Crystal & Case & Method & Remark & Result \\
\hline
bare Mo(110) versus dried amorphous SiO2, with strained, exposed Si and 1.4 free OH per nm² & initial uptake of MoCl5 after the inhibitor aniline (100 Pa; a full layer wherever it stays), p$_{precursor}$ = 10 Pa & transition-state theory on optB88-vdW//r2SCAN+rVV10 (no better than guessing on published processes) & r2SCAN+rVV10 missed its lab check on sticking probabilities; first steps on ideal surfaces, not a film's selectivity; one patch of a glass that a learned potential made; the limits are for a further step that takes 1 s or no time; the slab has a lower form; this approach missed its lab check on selectivity; uptake on dried SiO2 is rough & lower limit of log10 of the uptake rate on Mo(110) over that on dried SiO2 (250 °C) 7.4; lower limit of log10 of the uptake rate on Mo(110) over that on dried SiO2 (400 °C) -1.4; upper limit of log10 of the uptake rate on Mo(110) over that on dried SiO2 (250 °C) 9.2; upper limit of log10 of the uptake rate on Mo(110) over that on dried SiO2 (400 °C) 0.0 \\
surface reaction cyclo[CCCH$_2$CHCHCHCH$_2$CH](ads) → cyclo[CCCH$_2$CHCHCCH$_2$CH](ads) + H(ads) on Rh(211) & - & rev-vdW-DF2 & - & TS C···H distance (bond cleavage) 1.58 Å; imaginary frequency of the transition state (magnitude, rigid slab) 806 cm^-1; net charge on the adsorbate at the saddle point (Bader partitioning) -0.61 e; ZPE difference between transition state and initial state -0.21 eV \\